DFT results

1. monoclinic zirconium dioxide, chlorine–fluorine complex (Cl_{O}–F_{i}), charge -1, spin 1/2, on the O site with 3 Zr at a mean 2.09 Å, about C1 symmetry, nucleus: Zr with 7 O at 2.06 to 2.28 Å, 3.16 Å from the atom with the most spin: DD-PBE0 on HSE06 geometries (remark: not checked against measurements) quadrupole coupling eQVzz/h of ⁹¹Zr -9.99 MHz